r2SCAN on r2SCAN+rVV10 geometries predicts that a Cl atom (in ClMoO2; bonded to Mo, and to Hf of the surface) of reacted MoO2Cl2 (split into ClMoO2 (on Hf and O) and Cl (on Hf)) on bare monoclinic HfO2(001) (coverage 0.95 per nm²) (remark: the surface is metastable, as it has a lower form; other products may be lower) has a ground-state Bader charge of Cl of -0.62 e, a final-state partial charge on Cl from Bader analysis, including the charge of the core hole of 0.05 e and a Bader electrons gained by the adsorbate upon core-hole creation (overestimates the charge transfer) of 0.27. LAK predicts that Lu$_{3}$BC$_{3}$ [Cmcm] (r²SCAN geometry, a < b < c setting) has a specific Sharvin conductance, (111) plane of 0.123 ×10¹⁵ S/m². HSE06 on r2SCAN+rVV10 geometries predicts that C-doped tetragonal Hf$_{0.5}$Zr$_{0.5}$O$_{2}$ (P42/nmc) with 6.25% of the cation sites substituted (fully relaxed, single Hf$_{15}$Zr$_{15}$C$_{2}$O$_{64}$ SQS) (remark: not checked against measurements; the tetragonal cell is distorted, and is tetragonal only on average) has a calculated bandgap energy (counting any defect levels) of 5.63 eV. r2SCAN + Boltzmann transport with a constant mean free path predicts that Nb2Te3 [C2/m] (r2SCAN structure, axes b < c < a) (remark: this method missed its lab check; without dispersion, so weakly bound layers or chains may lie too far apart; the mean Hall coefficient's sign depends on the scattering that is assumed; the bands' parts of the mean Hall coefficient nearly cancel, so unequal scattering could change even its sign; so anisotropic that a polycrystal's value can lie far from the mean) has an ordinary R$_{H}$ at 295 K (low-field limit, directional average, negative if electron-like) of 4.71 ×10⁻¹⁰ m³/C. PBE0-D3(BJ)//ωB97X-D3(BJ) gives the gas-phase reaction e + Si(O)H(OH) → Si(O)H⁺ + OH⁻ + e (ion-pair formation, rearranged cation) (remark: not checked against measurements) a thermochemical threshold at 0 K of 10.03 eV. HSE06 gives a substitutional iron impurity at the gallium site in InGaZnO$_{4}$ [P2/m] (no cation disorder, net spin moment per supercell 4 μB in charge state +1 and 5 μB in charge state 0) a (0/+) CTL above the VBM of 0.64 eV and a (0/+) CTL below the CBM of 2.38 eV. r2SCAN gives 6H-CaAlSi (cell and coordinates from the r²SCAN meta-GGA) a mean Fermi velocity v$_{F}$ of 6.18 ×10⁵ m/s. r2SCAN+rVV10 gives a C atom (in C6H18HfN3; bonded to 3 H and N; one of 6 alike) of the adsorbed product of the step N-H* + Hf(NMe2)4 → N-Hf(NMe2)3* + HNMe2 on AlN(10$\bar{1}$0) with coadsorbed NH$_{2}$ and H, one on each first-layer Al and N atom, respectively (areal coverage of 1.08 per square nanometer) (remark: the product may have lower forms) a shortest C–H bond length of 1.09 angstrom, a d$_{max}$(C–H) of 1.10 angstrom, a bonded C–N distance of 1.45 angstrom and a perpendicular height above the outermost heavy atom of the adsorbate-free substrate of 2.8 angstrom. PBEsol ΔSCF on r2SCAN+rVV10 geometries predicts that a C atom (bonded to 2 H and 2 C; one of 2 alike) of intact adsorbed tricarbonyl(1,3-cyclohexadiene)ruthenium on clean RuAl(110) (areal coverage of 1.00 per square nanometer) (remark: its lab check passed, but had no case like this; a charge-transfer final state, so the main line may lie higher) has an E$_{B}$(C 1s) (E$_{F}$ = 0, calibrated to one experimental line) of 284.69 eV. r2SCAN+rVV10 gives a free-standing (101) slab of tetragonal (P42/nmc) Hf$_{0.5}$Zr$_{0.5}$O$_{2}$ with 5 cation layers (hkl for a 3.6 × 3.6 × 5.2 Å cell, Hf/Zr planes alternating, 2 × (O → NH) per face per 45 Å²) (remark: not checked against measurements; sensitive to the arrangement of H) an effective coordination number CN_eff for cation plane 1, starting from the termination with the higher vacuum level of 6.2, an effective coordination number CN_eff for cation plane 2, starting from the termination with the higher vacuum level of 7.0, an effective coordination number CN_eff for cation plane 3, starting from the termination with the higher vacuum level of 6.9, an effective coordination number CN_eff for cation plane 4, starting from the termination with the higher vacuum level of 7.0 and an effective coordination number CN_eff for cation plane 5, starting from the termination with the higher vacuum level of 6.2. PBEsol ΔSCF on r2SCAN+rVV10 geometries gives a surface Zr atom (bonded to 6 O, and to Cl of the adsorbate; 0.8 Å below the adsorbate-free surface's top heavy atom; one of 2 alike) beside reacted SiMe3Cl (split into C3H9Si (on O) and Cl (on Zr)) on ZrO$_{2}$($\bar{1}$11) (monoclinic, clean surface) (areal coverage of 0.75 per square nanometer) (remark: its lab check passed, but had no case like this; its calibration, in a metal, may not carry over; other products may be lower; less sure for a transition metal in a compound) a Zr 3d5/2 binding energy (referenced to the vacuum level of the adsorbate-free surface, calibrated to one measured line) of 186.38 eV. PBE0-D3(BJ)//ωB97X-D3(BJ) gives the dissociation of V(CF$_{3}$)Cl$_{3}$ into V(CF$_{3}$)Cl$_{2}$ and Cl in the gas phase (remark: not checked against measurements) a BDE at 0 K of 3.27 eV.